Calculated properties

The (11-20) surface of Mo2Ru3Ni (P-6m2) (6.8 Å film) was studied in DFT-PBEsol, where its mean distance to the nearest neighbour equals 2.515 Å, its distance between the film's outermost nuclei equals 5.422 Å and its shortest distance between two atoms equals 2.318 Å. A freestanding sheet of RuTlOCl<sub>4</sub> (C2/m) (2L) was studied in r2SCAN+rVV10, where its mean distance to the nearest neighbour equals 2.302 Å, its height between the outermost atoms equals 8.963 Å and its mean spacing of the layers equals 5.676 Å. The (100) surface of CrN (I4/m) (11.2 Å film) was studied in DFT-PBEsol, where its mean distance to the nearest neighbour equals 1.805 Å, its distance between the film's outermost nuclei equals 9.671 Å and its shortest distance between two atoms equals 1.787 Å. Within DFT (r2SCAN), the V<sub>3</sub>PtN(100) surface (C2/m) (4.4 Å thick film) is found to have a mean distance to the nearest neighbour of 2.068 Å, a distance between the film's outermost nuclei of 2.217 Å and a shortest distance between two atoms of 1.928 Å. Within DFT (r2SCAN), the Ca<sub>4</sub>PtAu(101) surface (P4/mmm) (16.2 Å thick film) is found to have a mean distance to the nearest neighbour of 3.002 Å, a distance between the film's outermost nuclei of 14.48 Å and a shortest distance between two atoms of 2.940 Å. the La<sub>5</sub>Cu<sub>4</sub>Zn(101) surface (P4/mmm) (14.1 Å thick film) was studied in DFT (r2SCAN), where its mean distance to the nearest neighbour equals 2.853 Å, its distance between the film's outermost nuclei equals 12.86 Å and its shortest distance between two atoms equals 2.489 Å. The (11-20) surface of Ga2AlBAs4 (R3m) (3.9 Å film) was studied in hybrid DFT (HSE06), where its mean distance to the nearest neighbour equals 2.240 Å, its distance between the film's outermost nuclei equals 2.656 Å and its shortest distance between two atoms equals 1.975 Å. Within DFT (r2SCAN), the MgRuIrGe(110) surface (F-43m) (6.4 Å thick film) is found to have a mean distance to the nearest neighbour of 2.562 Å, a distance between the film's outermost nuclei of 4.978 Å and a shortest distance between two atoms of 2.496 Å. the Cs<sub>2</sub>SnBr<sub>4</sub>I<sub>2</sub>(100) surface (I4/mmm) (7.9 Å thick film) was studied in hybrid DFT (HSE06), where its mean distance to the nearest neighbour equals 2.941 Å, its distance between the film's outermost nuclei equals 7.635 Å and its shortest distance between two atoms equals 2.604 Å. the MnPt<sub>3</sub>Cu(001) surface (Cmcm) (7.7 Å thick film) was studied in DFT (r2SCAN) (remark: not the ground state), where its mean distance to the nearest neighbour equals 2.631 Å, its distance between the film's outermost nuclei equals 6.010 Å and its shortest distance between two atoms equals 2.597 Å. the Zr<sub>4</sub>Ru(101) surface (I4/m) (12.1 Å thick film) was studied in DFT (r2SCAN), where its mean distance to the nearest neighbour equals 2.701 Å, its distance between the film's outermost nuclei equals 11.40 Å and its shortest distance between two atoms equals 2.538 Å. Within DFT (r2SCAN), the CaAu<sub>2</sub>GaGe(100) surface (P4/nmm) (4.3 Å thick film) is found to have a mean distance to the nearest neighbour of 2.605 Å, a distance between the film's outermost nuclei of 2.677 Å and a shortest distance between two atoms of 2.475 Å. the Ti<sub>4</sub>MnSe<sub>8</sub>(001) surface (F-43m) (15.5 Å thick film) was studied in DFT-PBEsol, where its mean distance to the nearest neighbour equals 2.449 Å, its distance between the film's outermost nuclei equals 13.52 Å and its shortest distance between two atoms equals 2.369 Å. the AgCuGeSe<sub>3</sub>(010) surface (Cc) (18.1 Å thick film) was studied in DFT (r2SCAN), where its mean distance to the nearest neighbour equals 2.403 Å, its distance between the film's outermost nuclei equals 17.01 Å and its shortest distance between two atoms equals 2.314 Å. Within DFT (r2SCAN), the (001) surface of YVGe (P4/nmm) (7.6 Å film) is found to have a mean distance to the nearest neighbour of 2.689 Å, a distance between the film's outermost nuclei of 5.148 Å and a shortest distance between two atoms of 2.595 Å. Within DFT (r2SCAN), the Ca<sub>2</sub>Pd<sub>2</sub>Ge(010) surface (C2/c) (11.2 Å thick film) is found to have a mean distance to the nearest neighbour of 2.693 Å, a distance between the film's outermost nuclei of 9.963 Å and a shortest distance between two atoms of 2.467 Å. The (101) surface of Ti6C2N (P42/mnm) (8.7 Å film) was studied in DFT (r2SCAN), where its mean distance to the nearest neighbour equals 2.044 Å, its distance between the film's outermost nuclei equals 7.257 Å and its shortest distance between two atoms equals 1.987 Å. Within DFT (r2SCAN), the Sc<sub>2</sub>ZrN<sub>2</sub>(11-20) surface (R-3m) (9.6 Å thick film) is found to have a mean distance to the nearest neighbour of 2.146 Å, a distance between the film's outermost nuclei of 8.133 Å and a shortest distance between two atoms of 2.015 Å. Within DFT-PBEsol, a (100) film of Ta3Mo (about 9 Å thick ({110} on the underlying cubic axes), with V for the outermost Mo) is found to have a mean distance to the nearest neighbour of 2.674 Å, a height between the outermost atoms of 6.641 Å and a distance from a replaced site to the nearest atom of the rest of the film of 2.624 Å. The (110) surface of V2MoCr (Fm-3m) (10.5 Å film) was studied in DFT (r2SCAN), where its mean distance to the nearest neighbour equals 2.523 Å, its distance between the film's outermost nuclei equals 8.472 Å and its shortest distance between two atoms equals 2.489 Å. Within DFT (r2SCAN), the InAlBSb<sub>3</sub>(010) surface (Imm2) (8.3 Å thick film) is found to have a mean distance to the nearest neighbour of 2.513 Å, a distance between the film's outermost nuclei of 6.768 Å and a shortest distance between two atoms of 2.260 Å. the TiAl(010) surface (Pmma) (5.8 Å thick film) was studied in DFT (r2SCAN), where its mean distance to the nearest neighbour equals 2.746 Å, its distance between the film's outermost nuclei equals 3.806 Å and its shortest distance between two atoms equals 2.725 Å. A freestanding sheet of NbMo<sub>2</sub>Se<sub>6</sub> (Cm) (number of layers: 1) was studied in r2SCAN+D3(BJ), where its mean distance to the nearest neighbour equals 2.538 Å, its height between the outermost atoms equals 3.342 Å, its lattice constant a equals 3.373 Å and its lattice constant b equals 17.51 Å. the AgCuAu<sub>2</sub>Sn<sub>2</sub>(001) surface (Immm) (20.3 Å thick film) was studied in DFT (r2SCAN), where its mean distance to the nearest neighbour equals 2.777 Å, its distance between the film's outermost nuclei equals 18.26 Å and its shortest distance between two atoms equals 2.713 Å.